Simulation summary

| Compound | Space group | System | Method | Result |
|---|---|---|---|---|
| TiHfIr2 | P4/mmm | - | DFT (PBEsol) | heat of formation -0.87 eV atom⁻¹ |
| PdNi2Al | P4/mmm | - | r2SCAN+rVV10 | DOS near EF (about ±0.2 eV) 0.597 states/eV per atom; mean Fermi speed 3.274 10⁵ m/s; spin polarization near the Fermi level -64.91 %; highest spin moment of any atom 0.446 μ_B |
| Zr₂HfS₂Se₄ | P3m1 | -0.75% biaxial strain in the (0001) plane | r2SCAN+D3(BJ) | cell volume per atom 24.2 Å^3/atom |
| Sn₂RbCsO₃ | R3̄m | - | HSE06 hybrid DFT | theoretical lowest direct bandgap 1.831 eV |